Q: What does r²SCAN give for TaN in Fm-3m (in tension along [100], other stresses relaxed) (remark: in r2SCAN the structure is unstable, or nearly so, even before it's strained)?
A: The distance between the Ta-N neighbours that the load stretches most (at 11.6% tensile strain) is 2.453 Å, the distance between the Ta-N neighbours that the load stretches most (at 12.5% tensile strain) is 2.473 Å, the distance between the Ta-N neighbours that the load stretches most (at 13.8% tensile strain) is 2.500 Å and the distance between the Ta-N neighbours that the load stretches most (at 15% tensile strain) is 2.528 Å.